LiLu5Ti2O12 (space group P21/c) (compare: mixture) was studied in PBEsol, where its volume calculated with the PBEsol functional equals 11.23 Å^3/atom and its energy of formation ΔEf (GGA-PBEsol) equals -3.349 eV/atom.
KCdCl3 (space group Pnma) was studied in G0W0 from r²SCAN, before the exciton, where its calculated G0W0 band gap without excitonic effects equals 6.25 eV.
Within r²SCAN+rVV10, KPt3Br7 (space group R3) is found to have a volume of 27.2 Å^3/atom.
LaRuAsO (space group P4/nmm) was studied in PBE, where its formation energy per atom equals -1.90 eV/atom.
Within HSE06, changed by as much as spin-orbit coupling changes PBE's, LiAuCl2 (space group R-3m) (gap: HSE06, wavelength: 589, thickness: 500) is found to have a calculated band gap including spin-orbit coupling of 3.73 eV.
YTeCl (space group P4/nmm) was studied in r²SCAN+rVV10, where its formation energy per atom equals -2.11 eV/atom.
ScUTe3 (space group Cmcm) was studied in PBE, where its formation energy per atom equals -0.93 eV/atom.
Rb2MnPdBr6 (space group P4/mbm) was studied in r²SCAN+U+rVV10, where its magnetization M equals 0.00 μ_B/atom.
Within r²SCAN+rVV10, LiGaS2 (space group Pna21) (gap: G0W0, wavelength: 589, thickness: 500) is found to have a calculated Kane parameter Ep for the transition across the lowest direct bandgap of 3.18 eV.
Within LDA against the same mixture, Ba2Fe(CN)6 (space group P-3) (compare: mixture) is found to have an energy above the competing phase assemblage in the local-density approximation of 167 meV per atom.
Within PBE, Y3Co4 (space group Amm2) is found to have a magnetization M of 0.48 μ_B/atom.
BSO4F (space group Cc) was studied in r2SCAN, where its formation energy per atom equals -1.87 eV/atom.